Relaxed structures from a DFT study of these cases:
- a 2-atom Ru cluster on bare monoclinic WO3(001)
- a single Ru adatom on bare monoclinic WO3(001)
- a 3-atom Ru cluster on bare monoclinic WO3(001)
- a 4-atom Ru cluster on bare monoclinic WO3(001)
- a 5-atom Ru cluster on bare monoclinic WO3(001)
- a 6-atom Ru cluster on bare monoclinic WO3(001)

They can include metastable forms and reference structures, such as a clean host or a free molecule. Learned potentials proposed many of the starting structures, and made any amorphous part.

A slab (O96Ru3W32, net moment 5.9 μB), relaxed in r2SCAN+rVV10 with the first 64 atoms held:
131
Lattice="10.4162 0 0 -0.0416 10.4161 0 0 0 34.3" pbc="T T F"
O 4.424 1.112 2
O 9.318 1.441 2.007
O 9.612 6.32 2
O 4.089 6.649 2.007
W 4.149 1.048 3.661
W 9.276 1.123 3.662
O 8.126 4.812 3.746
O 2.88 4.854 3.699
W 4.048 6.331 3.662
W 9.336 6.256 3.661
O 2.897 10.02 3.746
O 8.067 10.062 3.699
O 2.665 2.281 3.782
O 5.56 5.126 3.781
O 7.852 7.489 3.782
O 0.332 10.335 3.781
O 7.857 2.3 4.171
O 0.109 2.528 4.24
O 5.28 2.56 4.194
O 0.368 5.108 4.168
O 2.628 7.508 4.171
O 5.297 7.736 4.24
O 0.051 7.768 4.194
O 5.555 10.316 4.168
W 1.564 3.659 4.407
W 6.673 3.763 4.408
W 6.751 8.867 4.407
W 1.444 8.971 4.408
O 9.296 0.739 5.964
O 3.805 1.02 5.976
O 4.067 5.947 5.964
O 8.992 6.228 5.976
O 1.916 3.687 6.095
O 6.723 4.072 6.104
O 7.103 8.895 6.095
O 1.494 9.28 6.104
W 4.214 0.994 7.665
W 9.344 1.102 7.664
O 0.459 2.131 7.727
O 5.624 2.179 7.666
O 8.207 2.538 7.728
O 0.05 4.708 7.725
W 9.402 6.202 7.665
W 4.115 6.31 7.664
O 5.646 7.339 7.727
O 0.395 7.387 7.666
O 2.978 7.746 7.728
O 5.237 9.916 7.725
O 3.039 2.491 8.233
O 5.211 4.751 8.222
O 2.626 5.152 8.223
O 8.226 7.699 8.233
O -0.018 9.959 8.222
O 7.813 10.36 8.223
W 1.601 3.622 8.293
W 6.707 3.694 8.293
O 7.883 5.107 8.284
W 6.788 8.83 8.293
W 1.478 8.902 8.293
O 2.654 10.315 8.284
O 4.554 1.029 9.857
O 9.432 1.367 9.868
O 9.741 6.237 9.857
O 4.203 6.575 9.868
O 6.746 3.255 9.987
O 1.197 3.597 9.991
O 1.5 8.45 9.976
O 6.384 8.801 9.99
W 9.474 0.898 11.542
W 4.243 6.114 11.546
W 9.331 6.202 11.545
O 8.247 9.929 11.537
W 4.126 0.974 11.551
O 2.726 2.153 11.598
O 3.066 4.715 11.558
O 8.333 4.674 11.616
O 5.758 5.084 11.6
O 7.91 7.344 11.578
O 3.084 9.862 11.557
O 0.53 10.297 11.604
O 7.979 2.095 12.136
O 5.307 2.49 12.139
O 0.496 5.148 12.094
O 2.744 7.29 12.119
O 0.063 7.71 12.138
O 5.677 10.333 12.136
O 0.128 2.448 12.163
W 6.82 3.501 12.161
W 1.517 3.63 12.161
O 5.317 7.646 12.175
W 1.598 8.707 12.182
W 6.718 8.823 12.167
O 3.751 0.874 13.649
O 9.507 0.495 13.697
O 4.254 5.731 13.704
O 9.025 6.163 13.762
O 7.202 8.732 13.84
O 1.854 3.644 13.88
O 6.892 3.94 13.877
O 1.683 9.094 13.885
W 4.27 0.806 15.32
O 5.701 2.101 15.285
W 9.518 0.785 15.396
W 4.251 6.04 15.403
O 5.413 9.84 15.383
W 9.357 6.177 15.452
O 0.475 2.071 15.645
O 8.363 2.315 15.618
O 5.702 7.186 15.664
O 0.418 7.302 15.65
O 3.114 7.519 15.65
O 3.075 2.386 15.805
O 0.112 4.732 15.789
W 6.96 3.466 15.982
O 2.769 5.032 16.027
O 8.037 10.184 16.025
W 1.556 3.566 16.083
O 5.284 4.596 16.121
W 6.809 8.71 16.139
O 0.224 9.921 16.079
O 8.023 4.959 16.164
O 8.284 7.515 16.206
W 1.656 8.641 16.18
O 2.935 10.17 16.238
Ru 4.574 2.6 17.118
O 6.618 2.97 17.653
O 6.349 8.878 17.767
O 1.484 3.424 17.85
O 1.72 8.42 17.866
Ru 3.799 0.418 18.209
Ru 3.003 2.49 18.904

A slab (O96Ru3W32, net moment 6 μB), relaxed in r2SCAN+rVV10 with the first 64 atoms held:
131
Lattice="10.4162 0 0 -0.0416 10.4161 0 0 0 34.3" pbc="T T F"
O 4.424 1.112 2
O 9.318 1.441 2.007
O 9.612 6.32 2
O 4.089 6.649 2.007
W 4.149 1.048 3.661
W 9.276 1.123 3.662
O 8.126 4.812 3.746
O 2.88 4.854 3.699
W 4.048 6.331 3.662
W 9.336 6.256 3.661
O 2.897 10.02 3.746
O 8.067 10.062 3.699
O 2.665 2.281 3.782
O 5.56 5.126 3.781
O 7.852 7.489 3.782
O 0.332 10.335 3.781
O 7.857 2.3 4.171
O 0.109 2.528 4.24
O 5.28 2.56 4.194
O 0.368 5.108 4.168
O 2.628 7.508 4.171
O 5.297 7.736 4.24
O 0.051 7.768 4.194
O 5.555 10.316 4.168
W 1.564 3.659 4.407
W 6.673 3.763 4.408
W 6.751 8.867 4.407
W 1.444 8.971 4.408
O 9.296 0.739 5.964
O 3.805 1.02 5.976
O 4.067 5.947 5.964
O 8.992 6.228 5.976
O 1.916 3.687 6.095
O 6.723 4.072 6.104
O 7.103 8.895 6.095
O 1.494 9.28 6.104
W 4.214 0.994 7.665
W 9.344 1.102 7.664
O 0.459 2.131 7.727
O 5.624 2.179 7.666
O 8.207 2.538 7.728
O 0.05 4.708 7.725
W 9.402 6.202 7.665
W 4.115 6.31 7.664
O 5.646 7.339 7.727
O 0.395 7.387 7.666
O 2.978 7.746 7.728
O 5.237 9.916 7.725
O 3.039 2.491 8.233
O 5.211 4.751 8.222
O 2.626 5.152 8.223
O 8.226 7.699 8.233
O -0.018 9.959 8.222
O 7.813 10.36 8.223
W 1.601 3.622 8.293
W 6.707 3.694 8.293
O 7.883 5.107 8.284
W 6.788 8.83 8.293
W 1.478 8.902 8.293
O 2.654 10.315 8.284
O 4.554 1.029 9.857
O 9.432 1.367 9.868
O 9.741 6.237 9.857
O 4.203 6.575 9.868
O 6.757 3.253 9.995
O 1.21 3.621 10.006
O 1.519 8.454 9.993
O 6.409 8.811 10.009
W 9.482 0.957 11.545
W 4.256 6.17 11.547
W 9.378 6.224 11.546
W 4.174 1.024 11.552
O 2.723 2.165 11.567
O 3.048 4.742 11.617
O 8.32 4.685 11.641
O 5.724 5.053 11.594
O 7.913 7.332 11.624
O 3.067 9.888 11.626
O 8.23 9.941 11.597
O 0.492 10.256 11.591
O 7.976 2.089 12.135
O 5.319 2.475 12.128
W 6.854 3.547 12.132
O 2.744 7.299 12.135
O 5.332 7.642 12.146
O 0.08 7.679 12.118
W 1.619 8.751 12.139
O 0.154 2.427 12.154
W 1.576 3.634 12.156
O 0.451 5.099 12.154
W 6.762 8.839 12.151
O 5.632 10.299 12.166
O 9.565 0.505 13.676
O 3.615 0.982 13.653
O 4.344 5.75 13.708
O 1.924 3.58 13.904
O 6.912 3.956 13.87
O 8.964 6.17 13.853
O 7.161 8.711 13.881
O 1.592 9.072 13.901
O 5.694 2.117 15.07
O 5.339 9.886 15.194
W 4.305 0.954 15.251
W 9.509 0.851 15.352
W 4.261 6.047 15.393
O 8.383 2.362 15.479
W 9.235 6.15 15.539
O 3.03 7.516 15.47
O 0.527 2.069 15.668
O 0.106 4.726 15.784
O 0.334 7.277 15.817
O 5.589 7.291 15.829
W 6.858 3.441 15.923
O 8.005 10.259 15.906
W 1.546 3.61 16.035
O 5.367 4.647 16.025
O 2.794 5.056 16.006
W 1.592 8.626 15.974
W 6.752 8.808 16.002
O 2.848 10.221 16.043
O 3.225 2.403 16.063
O 0.168 9.92 16.052
O 8.17 7.561 16.208
O 7.998 4.908 16.265
O 6.582 2.616 17.47
O 6.282 9.327 17.614
O 1.928 8.579 17.719
O 1.595 3.466 17.788
Ru 5.422 0.903 17.98
Ru 3.16 10.313 18.003
Ru 3.358 2.143 18.062

A slab (O96Ru3W32, net moment 6.3 μB), relaxed in r2SCAN+rVV10 with the first 64 atoms held:
131
Lattice="10.4162 0 0 -0.0416 10.4161 0 0 0 34.3" pbc="T T F"
O 4.424 1.112 2
O 9.318 1.441 2.007
O 9.612 6.32 2
O 4.089 6.649 2.007
W 4.149 1.048 3.661
W 9.276 1.123 3.662
O 8.126 4.812 3.746
O 2.88 4.854 3.699
W 4.048 6.331 3.662
W 9.336 6.256 3.661
O 2.897 10.02 3.746
O 8.067 10.062 3.699
O 2.665 2.281 3.782
O 5.56 5.126 3.781
O 7.852 7.489 3.782
O 0.332 10.335 3.781
O 7.857 2.3 4.171
O 0.109 2.528 4.24
O 5.28 2.56 4.194
O 0.368 5.108 4.168
O 2.628 7.508 4.171
O 5.297 7.736 4.24
O 0.051 7.768 4.194
O 5.555 10.316 4.168
W 1.564 3.659 4.407
W 6.673 3.763 4.408
W 6.751 8.867 4.407
W 1.444 8.971 4.408
O 9.296 0.739 5.964
O 3.805 1.02 5.976
O 4.067 5.947 5.964
O 8.992 6.228 5.976
O 1.916 3.687 6.095
O 6.723 4.072 6.104
O 7.103 8.895 6.095
O 1.494 9.28 6.104
W 4.214 0.994 7.665
W 9.344 1.102 7.664
O 0.459 2.131 7.727
O 5.624 2.179 7.666
O 8.207 2.538 7.728
O 0.05 4.708 7.725
W 9.402 6.202 7.665
W 4.115 6.31 7.664
O 5.646 7.339 7.727
O 0.395 7.387 7.666
O 2.978 7.746 7.728
O 5.237 9.916 7.725
O 3.039 2.491 8.233
O 5.211 4.751 8.222
O 2.626 5.152 8.223
O 8.226 7.699 8.233
O -0.018 9.959 8.222
O 7.813 10.36 8.223
W 1.601 3.622 8.293
W 6.707 3.694 8.293
O 7.883 5.107 8.284
W 6.788 8.83 8.293
W 1.478 8.902 8.293
O 2.654 10.315 8.284
O 4.554 1.029 9.857
O 9.432 1.367 9.868
O 9.741 6.237 9.857
O 4.203 6.575 9.868
O 6.755 3.253 9.992
O 1.213 3.614 10.003
O 1.516 8.453 9.99
O 6.408 8.806 10.005
W 9.485 0.957 11.547
W 4.258 6.17 11.549
W 9.376 6.219 11.547
W 4.175 1.013 11.555
O 2.727 2.156 11.589
O 3.049 4.741 11.614
O 8.319 4.684 11.636
O 5.723 5.053 11.597
O 7.914 7.33 11.628
O 3.068 9.882 11.616
O 8.235 9.94 11.598
O 0.493 10.257 11.595
O 7.976 2.089 12.136
O 5.321 2.472 12.133
W 6.851 3.543 12.137
O 0.452 5.102 12.142
O 2.742 7.296 12.136
O 5.332 7.64 12.15
O 0.08 7.68 12.125
W 1.617 8.747 12.146
O 0.151 2.43 12.153
W 1.576 3.636 12.16
W 6.766 8.838 12.158
O 5.636 10.296 12.159
O 9.564 0.513 13.685
O 3.659 0.935 13.668
O 4.332 5.749 13.719
O 1.907 3.606 13.902
O 6.917 3.957 13.872
O 8.979 6.149 13.852
O 7.164 8.723 13.88
O 1.602 9.078 13.904
O 5.698 2.122 15.082
W 4.282 0.988 15.293
O 5.351 9.901 15.262
W 9.518 0.854 15.363
W 4.267 6.048 15.406
O 8.381 2.359 15.484
W 9.25 6.14 15.541
O 3.045 7.528 15.481
O 0.522 2.068 15.686
O 0.123 4.725 15.796
O 0.35 7.271 15.798
O 5.601 7.288 15.829
W 6.861 3.433 15.927
O 8.013 10.259 15.931
O 3.191 2.42 15.989
O 5.372 4.649 16.029
O 2.801 5.069 16.038
W 1.601 8.628 15.986
W 6.748 8.824 16.026
W 1.579 3.594 16.062
O 0.171 9.912 16.051
O 2.843 10.226 16.085
O 8.185 7.555 16.188
O 8.008 4.906 16.262
O 6.584 2.617 17.474
O 1.912 8.562 17.729
O 6.316 9.281 17.655
O 1.589 3.452 17.811
Ru 5.404 0.92 18.01
Ru 3.169 10.298 18.028
Ru 3.342 2.139 18.233

A slab (O96Ru3W32, net moment 6.1 μB), relaxed in r2SCAN+rVV10 with the first 64 atoms held:
131
Lattice="10.4162 0 0 -0.0416 10.4161 0 0 0 34.3" pbc="T T F"
O 4.424 1.112 2
O 9.318 1.441 2.007
O 9.612 6.32 2
O 4.089 6.649 2.007
W 4.149 1.048 3.661
W 9.276 1.123 3.662
O 8.126 4.812 3.746
O 2.88 4.854 3.699
W 4.048 6.331 3.662
W 9.336 6.256 3.661
O 2.897 10.02 3.746
O 8.067 10.062 3.699
O 2.665 2.281 3.782
O 5.56 5.126 3.781
O 7.852 7.489 3.782
O 0.332 10.335 3.781
O 7.857 2.3 4.171
O 0.109 2.528 4.24
O 5.28 2.56 4.194
O 0.368 5.108 4.168
O 2.628 7.508 4.171
O 5.297 7.736 4.24
O 0.051 7.768 4.194
O 5.555 10.316 4.168
W 1.564 3.659 4.407
W 6.673 3.763 4.408
W 6.751 8.867 4.407
W 1.444 8.971 4.408
O 9.296 0.739 5.964
O 3.805 1.02 5.976
O 4.067 5.947 5.964
O 8.992 6.228 5.976
O 1.916 3.687 6.095
O 6.723 4.072 6.104
O 7.103 8.895 6.095
O 1.494 9.28 6.104
W 4.214 0.994 7.665
W 9.344 1.102 7.664
O 0.459 2.131 7.727
O 5.624 2.179 7.666
O 8.207 2.538 7.728
O 0.05 4.708 7.725
W 9.402 6.202 7.665
W 4.115 6.31 7.664
O 5.646 7.339 7.727
O 0.395 7.387 7.666
O 2.978 7.746 7.728
O 5.237 9.916 7.725
O 3.039 2.491 8.233
O 5.211 4.751 8.222
O 2.626 5.152 8.223
O 8.226 7.699 8.233
O -0.018 9.959 8.222
O 7.813 10.36 8.223
W 1.601 3.622 8.293
W 6.707 3.694 8.293
O 7.883 5.107 8.284
W 6.788 8.83 8.293
W 1.478 8.902 8.293
O 2.654 10.315 8.284
O 4.554 1.029 9.857
O 9.432 1.367 9.868
O 9.741 6.237 9.857
O 4.203 6.575 9.868
O 6.758 3.268 9.998
O 1.208 3.599 10
O 1.509 8.46 9.983
O 6.396 8.802 9.997
W 9.473 0.959 11.55
W 9.382 6.234 11.549
W 4.179 1.002 11.556
O 2.725 2.148 11.617
O 3.044 4.733 11.602
O 5.71 5.054 11.626
W 4.236 6.18 11.555
O 7.91 7.341 11.601
O 3.067 9.884 11.599
O 8.228 9.948 11.582
O 0.486 10.268 11.629
O 8.307 4.699 11.672
O 7.971 2.104 12.143
O 5.323 2.473 12.127
W 1.568 3.632 12.149
W 6.836 3.556 12.144
O 0.454 5.106 12.102
O 2.736 7.295 12.123
O 0.079 7.694 12.124
O 5.639 10.292 12.147
O 0.139 2.429 12.16
O 5.33 7.631 12.172
W 1.618 8.764 12.179
W 6.771 8.827 12.166
O 9.506 0.485 13.727
O 3.733 0.9 13.665
O 4.252 5.728 13.73
O 9.032 6.209 13.8
O 1.842 3.639 13.897
O 6.864 3.945 13.907
O 7.2 8.73 13.867
O 1.673 9.088 13.908
W 4.285 0.824 15.313
O 5.725 2.068 15.282
W 9.532 0.772 15.415
W 4.263 6.037 15.418
O 5.388 9.823 15.358
W 9.368 6.204 15.479
O 8.396 2.348 15.608
O 0.486 2.049 15.669
O 5.732 7.158 15.679
O 0.462 7.276 15.698
O 3.16 7.556 15.653
O 3.096 2.421 15.801
O 0.082 4.714 15.777
W 6.997 3.485 15.919
W 1.559 3.582 16.035
O 2.737 5.073 16.027
O 8.017 10.221 16.043
O 5.248 4.569 16.13
W 6.806 8.719 16.103
O 0.212 9.893 16.084
O 8.004 4.999 16.176
O 8.316 7.562 16.216
W 1.692 8.651 16.161
O 2.917 10.214 16.227
Ru 4.573 2.629 17.13
O 6.6 2.975 17.584
O 6.321 8.89 17.725
O 1.5 3.428 17.81
O 1.773 8.463 17.854
Ru 3.773 0.423 18.206
Ru 2.996 2.514 18.879

A slab (O96Ru3W32, net moment 4.8 μB), relaxed in PBEsol with the first 64 atoms held:
131
Lattice="10.4162 0 0 -0.0416 10.4161 0 0 0 34.3" pbc="T T F"
O 4.424 1.112 2
O 9.318 1.441 2.007
O 9.612 6.32 2
O 4.089 6.649 2.007
W 4.149 1.048 3.661
W 9.276 1.123 3.662
O 8.126 4.812 3.746
O 2.88 4.854 3.699
W 4.048 6.331 3.662
W 9.336 6.256 3.661
O 2.897 10.02 3.746
O 8.067 10.062 3.699
O 2.665 2.281 3.782
O 5.56 5.126 3.781
O 7.852 7.489 3.782
O 0.332 10.335 3.781
O 7.857 2.3 4.171
O 0.109 2.528 4.24
O 5.28 2.56 4.194
O 0.368 5.108 4.168
O 2.628 7.508 4.171
O 5.297 7.736 4.24
O 0.051 7.768 4.194
O 5.555 10.316 4.168
W 1.564 3.659 4.407
W 6.673 3.763 4.408
W 6.751 8.867 4.407
W 1.444 8.971 4.408
O 9.296 0.739 5.964
O 3.805 1.02 5.976
O 4.067 5.947 5.964
O 8.992 6.228 5.976
O 1.916 3.687 6.095
O 6.723 4.072 6.104
O 7.103 8.895 6.095
O 1.494 9.28 6.104
W 4.214 0.994 7.665
W 9.344 1.102 7.664
O 0.459 2.131 7.727
O 5.624 2.179 7.666
O 8.207 2.538 7.728
O 0.05 4.708 7.725
W 9.402 6.202 7.665
W 4.115 6.31 7.664
O 5.646 7.339 7.727
O 0.395 7.387 7.666
O 2.978 7.746 7.728
O 5.237 9.916 7.725
O 3.039 2.491 8.233
O 5.211 4.751 8.222
O 2.626 5.152 8.223
O 8.226 7.699 8.233
O -0.018 9.959 8.222
O 7.813 10.36 8.223
W 1.601 3.622 8.293
W 6.707 3.694 8.293
O 7.883 5.107 8.284
W 6.788 8.83 8.293
W 1.478 8.902 8.293
O 2.654 10.315 8.284
O 4.554 1.029 9.857
O 9.432 1.367 9.868
O 9.741 6.237 9.857
O 4.203 6.575 9.868
O 6.759 3.287 10.022
O 1.235 3.624 10.024
O 1.511 8.488 10.016
O 6.449 8.808 10.038
W 4.196 1.022 11.565
W 9.469 0.992 11.56
O 2.733 2.179 11.586
O 3.053 4.748 11.644
O 5.716 5.067 11.639
W 4.231 6.198 11.56
W 9.415 6.22 11.558
O 3.06 9.903 11.641
O 8.239 9.948 11.642
O 0.483 10.276 11.644
O 8.326 4.701 11.67
O 7.93 7.328 11.68
O 7.975 2.108 12.11
O 0.151 2.443 12.146
O 5.331 2.479 12.125
W 6.846 3.579 12.103
O 0.464 5.103 12.138
O 2.741 7.318 12.115
O 0.084 7.685 12.114
O 5.336 7.651 12.139
W 1.607 8.782 12.133
W 6.781 8.826 12.127
O 5.64 10.292 12.147
W 1.596 3.624 12.16
O 3.631 0.998 13.619
O 9.537 0.587 13.707
O 4.3 5.804 13.698
O 1.884 3.587 13.937
O 6.949 3.951 13.889
O 9.069 6.149 13.929
O 7.145 8.698 13.912
O 1.573 9.046 13.926
O 5.725 2.124 14.993
O 5.332 9.868 15.091
W 4.349 0.96 15.217
W 9.496 0.88 15.398
W 4.225 6.081 15.393
O 3.007 7.531 15.487
O 8.371 2.374 15.59
W 9.271 6.146 15.631
O 0.523 2.084 15.723
O 5.568 7.304 15.847
W 6.836 3.495 15.851
W 6.747 8.797 15.91
O 7.998 10.258 15.933
O 3.273 2.415 16.02
O 0.137 4.73 15.956
O 5.361 4.681 15.964
O 2.798 5.066 16.036
O 0.34 7.299 15.956
W 1.586 8.672 15.982
O 2.854 10.244 15.985
W 1.589 3.592 16.073
O 0.163 9.945 16.072
O 8.155 7.564 16.225
O 7.993 4.922 16.305
O 6.371 2.631 17.406
O 6.103 9.421 17.504
O 2.017 8.697 17.734
Ru 5.631 0.884 17.783
O 1.772 3.365 17.829
Ru 3.329 10.289 17.897
Ru 3.501 2.096 18.019

A slab (O96Ru3W32, net moment 5.4 μB), relaxed in rev-vdW-DF2 with the first 64 atoms held:
131
Lattice="10.4162 0 0 -0.0416 10.4161 0 0 0 34.3" pbc="T T F"
O 4.424 1.112 2
O 9.318 1.441 2.007
O 9.612 6.32 2
O 4.089 6.649 2.007
W 4.149 1.048 3.661
W 9.276 1.123 3.662
O 8.126 4.812 3.746
O 2.88 4.854 3.699
W 4.048 6.331 3.662
W 9.336 6.256 3.661
O 2.897 10.02 3.746
O 8.067 10.062 3.699
O 2.665 2.281 3.782
O 5.56 5.126 3.781
O 7.852 7.489 3.782
O 0.332 10.335 3.781
O 7.857 2.3 4.171
O 0.109 2.528 4.24
O 5.28 2.56 4.194
O 0.368 5.108 4.168
O 2.628 7.508 4.171
O 5.297 7.736 4.24
O 0.051 7.768 4.194
O 5.555 10.316 4.168
W 1.564 3.659 4.407
W 6.673 3.763 4.408
W 6.751 8.867 4.407
W 1.444 8.971 4.408
O 9.296 0.739 5.964
O 3.805 1.02 5.976
O 4.067 5.947 5.964
O 8.992 6.228 5.976
O 1.916 3.687 6.095
O 6.723 4.072 6.104
O 7.103 8.895 6.095
O 1.494 9.28 6.104
W 4.214 0.994 7.665
W 9.344 1.102 7.664
O 0.459 2.131 7.727
O 5.624 2.179 7.666
O 8.207 2.538 7.728
O 0.05 4.708 7.725
W 9.402 6.202 7.665
W 4.115 6.31 7.664
O 5.646 7.339 7.727
O 0.395 7.387 7.666
O 2.978 7.746 7.728
O 5.237 9.916 7.725
O 3.039 2.491 8.233
O 5.211 4.751 8.222
O 2.626 5.152 8.223
O 8.226 7.699 8.233
O -0.018 9.959 8.222
O 7.813 10.36 8.223
W 1.601 3.622 8.293
W 6.707 3.694 8.293
O 7.883 5.107 8.284
W 6.788 8.83 8.293
W 1.478 8.902 8.293
O 2.654 10.315 8.284
O 4.554 1.029 9.857
O 9.432 1.367 9.868
O 9.741 6.237 9.857
O 4.203 6.575 9.868
O 6.756 3.257 10.017
O 1.212 3.622 10.025
O 1.517 8.458 10.013
O 6.413 8.81 10.03
W 4.188 1.012 11.568
W 9.477 0.964 11.56
O 2.696 2.129 11.587
O 3.082 4.706 11.632
O 5.756 5.083 11.621
W 4.248 6.176 11.561
W 9.394 6.213 11.561
O 8.265 9.905 11.616
O 0.525 10.287 11.618
O 8.358 4.651 11.671
O 7.886 7.29 11.655
O 3.102 9.854 11.657
W 6.85 3.553 12.145
O 0.047 7.706 12.139
O 7.947 2.055 12.151
O 0.122 2.452 12.184
O 5.291 2.5 12.15
W 1.587 3.62 12.179
O 0.485 5.126 12.177
O 2.714 7.264 12.155
O 5.299 7.667 12.174
W 1.612 8.756 12.16
W 6.773 8.823 12.169
O 5.665 10.323 12.187
O 9.579 0.494 13.708
O 3.598 0.98 13.683
O 4.355 5.737 13.736
O 1.931 3.57 13.944
O 6.929 3.948 13.912
O 8.97 6.158 13.915
O 7.166 8.69 13.92
O 1.587 9.062 13.944
O 5.726 2.078 15.071
O 5.309 9.832 15.201
W 4.317 0.934 15.279
W 9.522 0.84 15.397
W 4.264 6.035 15.432
O 8.418 2.37 15.538
O 3.053 7.528 15.493
W 9.238 6.136 15.613
O 0.571 2.03 15.713
W 6.86 3.43 15.943
O 0.092 4.684 15.858
O 0.36 7.24 15.898
O 5.61 7.257 15.896
O 7.986 10.265 15.937
W 1.602 8.616 16.025
W 6.752 8.8 16.033
O 3.275 2.405 16.139
W 1.56 3.593 16.095
O 5.346 4.609 16.064
O 2.777 5.069 16.06
O 0.153 9.887 16.122
O 2.838 10.238 16.108
O 7.98 4.909 16.345
O 8.189 7.57 16.282
O 6.544 2.556 17.493
O 6.237 9.364 17.651
O 1.976 8.569 17.785
O 1.628 3.439 17.864
Ru 5.478 0.882 17.998
Ru 3.398 2.131 18.122
Ru 3.197 10.288 18.06

A slab (O96Ru3W32, net moment 5.5 μB), relaxed in PBEsol with the first 64 atoms held:
131
Lattice="10.4162 0 0 -0.0416 10.4161 0 0 0 34.3" pbc="T T F"
O 4.424 1.112 2
O 9.318 1.441 2.007
O 9.612 6.32 2
O 4.089 6.649 2.007
W 4.149 1.048 3.661
W 9.276 1.123 3.662
O 8.126 4.812 3.746
O 2.88 4.854 3.699
W 4.048 6.331 3.662
W 9.336 6.256 3.661
O 2.897 10.02 3.746
O 8.067 10.062 3.699
O 2.665 2.281 3.782
O 5.56 5.126 3.781
O 7.852 7.489 3.782
O 0.332 10.335 3.781
O 7.857 2.3 4.171
O 0.109 2.528 4.24
O 5.28 2.56 4.194
O 0.368 5.108 4.168
O 2.628 7.508 4.171
O 5.297 7.736 4.24
O 0.051 7.768 4.194
O 5.555 10.316 4.168
W 1.564 3.659 4.407
W 6.673 3.763 4.408
W 6.751 8.867 4.407
W 1.444 8.971 4.408
O 9.296 0.739 5.964
O 3.805 1.02 5.976
O 4.067 5.947 5.964
O 8.992 6.228 5.976
O 1.916 3.687 6.095
O 6.723 4.072 6.104
O 7.103 8.895 6.095
O 1.494 9.28 6.104
W 4.214 0.994 7.665
W 9.344 1.102 7.664
O 0.459 2.131 7.727
O 5.624 2.179 7.666
O 8.207 2.538 7.728
O 0.05 4.708 7.725
W 9.402 6.202 7.665
W 4.115 6.31 7.664
O 5.646 7.339 7.727
O 0.395 7.387 7.666
O 2.978 7.746 7.728
O 5.237 9.916 7.725
O 3.039 2.491 8.233
O 5.211 4.751 8.222
O 2.626 5.152 8.223
O 8.226 7.699 8.233
O -0.018 9.959 8.222
O 7.813 10.36 8.223
W 1.601 3.622 8.293
W 6.707 3.694 8.293
O 7.883 5.107 8.284
W 6.788 8.83 8.293
W 1.478 8.902 8.293
O 2.654 10.315 8.284
O 4.554 1.029 9.857
O 9.432 1.367 9.868
O 9.741 6.237 9.857
O 4.203 6.575 9.868
O 6.749 3.305 10.021
O 1.253 3.593 10.024
O 1.501 8.494 10.001
O 6.431 8.799 10.012
W 4.226 0.978 11.569
W 9.444 0.997 11.564
W 4.207 6.229 11.571
W 9.425 6.224 11.564
O 3.061 9.9 11.615
O 8.238 9.959 11.623
O 2.749 2.149 11.7
O 3.057 4.745 11.654
O 8.301 4.72 11.707
O 5.698 5.07 11.688
O 7.932 7.345 11.655
O 0.474 10.289 11.687
O 7.97 2.128 12.119
O 0.144 2.445 12.149
O 5.332 2.468 12.134
W 1.599 3.611 12.145
W 6.815 3.596 12.132
O 0.469 5.104 12.08
O 2.733 7.322 12.098
O 0.089 7.697 12.128
O 5.654 10.292 12.119
O 5.335 7.648 12.154
W 1.598 8.81 12.189
W 6.805 8.806 12.179
O 3.795 0.831 13.693
O 9.485 0.571 13.753
O 4.253 5.848 13.757
O 9.092 6.204 13.819
O 1.799 3.653 13.931
O 6.864 3.916 13.938
O 7.157 8.742 13.902
O 1.684 9.083 13.932
O 5.718 2.064 15.329
W 4.296 0.814 15.359
W 9.521 0.813 15.452
W 4.258 6.099 15.46
W 9.39 6.214 15.51
O 5.393 9.821 15.505
O 0.493 2.075 15.725
O 8.383 2.359 15.694
O 3.166 7.608 15.742
O 3.145 2.454 15.781
O 0.103 4.738 15.841
O 5.739 7.18 15.786
O 0.475 7.3 15.753
W 6.983 3.528 15.912
W 1.577 3.603 16
O 2.747 5.104 16.025
O 5.242 4.594 16.127
O 0.217 9.924 16.096
O 8.034 10.221 16.08
O 8.016 5.017 16.187
O 8.34 7.571 16.244
W 1.67 8.684 16.226
W 6.84 8.725 16.199
O 2.916 10.272 16.348
Ru 4.585 2.699 17.125
O 6.527 3.03 17.605
O 1.55 3.457 17.827
O 6.444 8.867 17.849
O 1.709 8.495 17.924
Ru 3.61 0.674 18.239
Ru 2.985 2.743 18.893
